Calculated properties

crystal	symmetry	case	theory	remark	calculated minimum direct band gap [eV]	expt.
CaThI6	C2/m	sheet, 2 layers	rVV10	-	2.724	-
KInTe$_{2}$	No. 140	(100) surface, film thickness 12.8 Å	MGGAC	-	2.238	-
BaAuSbSe3	P21/m	(010) surface, 8.1 Å film	DFT (r2SCAN)	-	1.405	-
cobaltite (CoAsS)	-	(010) surface, film thickness 5.5 Å	DFT (LDA)	-	0.193	-
Ca$_{2}$HgBr$_{6}$	No. 12	2D form, 4L	TASK	-	2.991	-
InPS$_{2}$Se$_{2}$	No. 5	-	hybrid DFT (HSE06)	-	2.964	-
Tl$_{2}$O$_{2}$ClBr	No. 25	2D form, 1L nanosheet	HSE06+D3	-	2.206	-
Pt$_{3}$TiTeSe$_{7}$	No. 8	2D form, 2L	r2SCAN+D3(BJ)	-	0.571	-
SrMg$_{2}$P$_{2}$O$_{8}$	No. 147	(10$\bar{1}$1) surface, film thickness 3.9 Å	rMS-RPBEl	-	4.578	-
W$_{2}$S$_{3}$Te	No. 12	-	BEEF-vdW	-	1.370	-
Cs2ThH2S4	P-1	(110) facet, 6.5 Å film	hybrid DFT (HSE06)	-	3.470	-
TlSe-type InGaSe$_{2}$	-	(100) surface, film thickness 4.1 Å	DFT-PBEsol	doubtful: the gap is so narrow that the bands may be crossed or inverted	0.126	-
YSeO$_{3}$F	No. 14	(001) surface, film thickness 3.5 Å	hybrid DFT (HSE06)	-	6.436	-
Cd$_{4}$HgO$_{5}$	No. 12	(100) surface, film thickness 14.4 Å	hybrid DFT (HSE06)	-	0.641	-
SnO	No. 29	-	rev-vdW-DF2	-	2.076	SnO (P4/nmm): smallest direct gap 2.5 eV
Fr$_{2}$Na$_{3}$I$_{5}$	No. 12	(010) surface, film thickness 4.9 Å	HSE03	-	4.295	-